Simulation summary

indium-doped silicon (Fd-3m) with a substitutional dopant concentration of 3.9×10²⁰ cm⁻³ (0.781 at.%), periodic array of neutral dopants, at the undoped r2SCAN lattice, no spin-orbit coupling by TASK on r²SCAN geometries (remark: the same calculation in HSE06 missed its lab check) => calculated shift in bandgap energy from the undoped to the doped crystal (host-like band edges) -0.123 eV
α-Al2O3, cobalt on the aluminum site, charge -2, spin 1, about C3 symmetry, nucleus: Al with 6 O at 1.80 to 2.08 Å, 2.72 Å from the atom with the most spin, mean of 3 alike by r²SCAN on HSE06 geometries (remark: the isotropic part lacks core polarization) => ²⁷Al isotropic hyperfine coupling constant -1.14 MHz, axial part b of the aluminum-27 hyperfine interaction (A∥ = A_iso + 2b) 0.92 MHz
β-Si3N4 (space group P63/m), C on N's site next to a vacancy of N, on the N site with 3 Si neighbours at a mean 1.73 Å and the N site with 3 Si neighbours at a mean 1.74 Å, net spin 1 μB at charge +1 and 0 μB at charge 0, in a metastable form at charge +1 by r²SCAN (remark: one charge is never the lowest (negative U); such energies were too low in their lab check) => vertical emission energy for radiative capture of an electron by the defect in charge state +1 3.60 eV, vertical excitation energy from the VBM to the defect level, initial charge state +1 1.39 eV
amorphous In-Ga-Zn-O (In:Ga:Zn = 1:1:4), In atom (bonded to 5 O; 3.91 Å from the defect) at interstitial H (charge +1; as a hydroxyl; nearest metals Zn at 2.4 Å, Zn at 2.4 Å, Zn at 2.4 Å, Zn at 2.6 Å and In at 2.7 Å) by LAK on r²SCAN geometries (remark: such values missed their lab check, which had only other elements; a learned potential made the glass; includes a lasting rearrangement of the glass) => quadrupole coupling constant C_Q of ¹¹⁵In -179 MHz